Q: What does WC give for GeO6Ti2 (C2) (remark: doubtful: it includes the strain energy of another functional's geometry)?
A: The ΔEf is -2.5 eV/atom.